Compound, Symmetry, Case, Method, Remark, Result
Nb3Ru5B2, P4/mbm, "chlorine substituting for boron (Cl_B), substituted fraction x = 1/8", DFT-r2SCAN, -, a 9.429 angstrom; cell length c 3.051 angstrom; average distance from the impurity site to the 6 nearest atoms 2.335 angstrom; relative variation of the volume per atom 2.187 %
BaCu2In, R-3m, "(11-20) face, 4.5 Å thick", HISS+SOC, doubtful: it includes the strain energy of another functional's geometry, surface energy per unit area 0.7 J m⁻²
ordered Cd0.5Hg0.5Te, P3m1, "(11-20) face, 9.2 Å thick", DFT-HSE06, -, ionization energy 5.7 eV
CoAu2AgIn, P3m1, -, DFT-PBEsol, -, electronic DOS in a window of about ±0.2 eV centered on the Fermi energy 0.872 states/eV per atom; spin polarization around the Fermi energy -51.78 %; Hill shear modulus 23.26 GPa; aggregate Young's modulus Y (VRH) 65.55 GPa; elastic tensor component C11 158.4 GPa; elastic tensor component C12 125.4 GPa
ordered GaP0.25As0.5Sb0.25, Pm, "germanium substituting for arsenic (Ge_As) (site 1 of 2), substituted fraction x = 1/8", DFT-r2SCAN, doubtful, substitutional energy 1.1 eV
InPbClI2, Cmcm, "two-dimensional crystal, thickness of 2 layers", DFT-HSE06, -, EA 2.9 eV
TaFe, Pm-3m, "(110) face, 10.7 Å thick", SCAN+rVV10, -, net magnetic moment μ 0.4 Bohr magnetons per atom
LaFeSi3, I4mm, -, r2SCAN+rVV10, -, electronic DOS in a window of about ±0.2 eV centered on the Fermi energy 0.435 states/eV per atom
CaLa2Pd2, P4/mbm, -, DFT-PBEsol, without LO-TO splitting, highest Γ-point phonon frequency 186 1/cm
α-nickel molybdate, C2/m, "platinum substituting for molybdenum (Pt_Mo) (site 1 of 2), substituted fraction x = 1/4", DFT-r2SCAN, -, a 9.472 angstrom; b-axis lattice constant 8.683 angstrom; cell length c 7.721 angstrom; average distance from the impurity site to the 4 nearest atoms 1.932 angstrom; relative variation of the volume per atom -0.692 %
Y3NiGa3Si2, P31m, "neutral silicon-on-gallium antisite defect (Si_Ga), vs. pure elements, 27 atoms/cell", DFT-r2SCAN, -, defect formation enthalpy ΔHf 0.4 eV
KZrSe2F, P2_1/m, "(010) face, 7.7 Å thick", DFT-PBEsol, -, surface energy per unit area 0.5 J m⁻²